## HgGe₂Sn₂Te₅ (space group Imm2)
LDA results
E_f: -0.1 eV atom⁻¹